reaction NH3* → NH2* + H* on Ru(0001) precovered with 1.3 dmpd per nm², 1.59 nm² cell, dmpd: 2,4-dimethylpentadienyl
functional: rev-vdW-DF2
length of the breaking N-H bond in the transition state: 1.55 Å
imaginary frequency of the transition state (magnitude, rigid slab): 1144 cm^-1
q_ads(TS), net Bader charge: -0.29 e
zero-point vibrational energy correction to the forward reaction barrier: -0.25 eV

Ta-adsorbed fcc Cu(111), 1 Ta atom per simulation cell, slab supercell with a 89 Å² surface area per side
functional: DFT-r2SCAN
remark: not checked against measurements; a lower electronic state was found but not used
share of surface-reflected electrons that conserve k∥: 0.25
R_inter (fraction of electrons reflected into another band): 0.00

gaseous BMe2(NHMe)
functional: PBE0-D3(BJ)
molecular dipole moment: 1.31 D
E_HOMO: -7.33 eV
calculated E_gap (HOMO-LUMO): 7.12 eV
ZPE: 349.6 kJ mol⁻¹
entropy at 298 K and standard pressure: 348 J/(mol K)
harmonic wavenumber of the most intense infrared absorption: 1564 cm^-1

SiH2Cl2 adsorbed on Si-terminated C54-TiSi2(111) precovered with 3.7 N(CH3)2 per nm², 1.36 nm² cell
functional: rev-vdW-DF2
remark: an adsorbed state may be short-lived; it may split as it lands
Cl–Si bond distance in the adsorbate: 2.06 Å
d_max(Si-H) within the adsorbate: 1.49 Å